At the r²SCAN level, KLa2CuS4 (#63) shows a net magnetic moment of 0.00 μB/atom. According to HSE06, CsHgBi (#187) has a calculated band gap of 0.00 eV.